Q: What does r2SCAN on r2SCAN+rVV10 geometries give for intact adsorbed butanal on hydroxylated monoclinic HfO2(-111), with 2.3 terminal OH and 2.3 bridging OH per nm² (coverage 0.76 per nm²) (remark: a bond of the surface opens)?
A: The E_vac(with adsorbate) − E_vac(without adsorbate) is -0.05 eV.

Task: estimate the r2SCAN on r2SCAN+rVV10 geometries result for the adsorbed product of the step O-H* + GaEt3 → O-GaEt2* + C2H6 on α-cristobalite SiO2(101) slab with single (Q3) silanols at a coverage of 4.9 nm⁻² (adsorbed at a surface density of 0.61 × 10¹⁴ per cm²) (remark: the product may have lower forms).
Answer: E_vac(with adsorbate) − E_vac(without adsorbate) -0.12 eV

Q: What does r2SCAN on r2SCAN+rVV10 geometries give for the adsorbed product of the step O-H* + O-SiMe2(NMe2)* → (O)2SiMe2* + HNMe2 (earlier: SiMe2(NMe2)2 binds at O-H and loses NMe2 as HNMe2) on hydroxylated (0001) surface of α-Al2O3 with a bridging OH density of 15.3 nm⁻² (adsorbed at a surface density of 0.73 × 10¹⁴ per cm²) (remark: the product may have lower forms)?
A: The E_vac(with adsorbate) − E_vac(without adsorbate) is 0.32 eV.

Task: estimate the r2SCAN on r2SCAN+rVV10 geometries result for reacted W(CO)6 (turned into C6H2NO6W (with NH2 from the slab, on Si)) on (0001) surface of β-Si3N4 with NH2 and NH coverages of 6.0 and 6.0 nm⁻² (adsorbed at a surface density of 0.67 × 10¹⁴ per cm²) (remark: other products may be lower).
Answer: E_vac(with adsorbate) − E_vac(without adsorbate) 1.32 eV

Task: estimate the r2SCAN on r2SCAN+rVV10 geometries result for intact adsorbed ZrCl4 on Si(100)-(2×1), with one NH2 and one H on each dimer, and every NH2 on the same side of the row (coverage 0.85 per nm²).
Answer: E_vac(with adsorbate) − E_vac(without adsorbate) 1.38 eV